Simulation summary

| Crystal | Symmetry | Functional | Remark | Volume [Å³ per atom] |
|---|---|---|---|---|
| TiCo2Al2 | R3m | EAM (force field) | doubtful: it relaxed to a cell whose proportions differ from the given one's by over 8% | 14.6 |
| TaCo2B4 | Immm | PBEsol | - | 8.3 |
| Nb4CoAg2 | Cmmm | PBEsol | - | 16.2 |
| Hf4Ni4Si5Ge3 | Cm | PBEsol | - | 14.6 |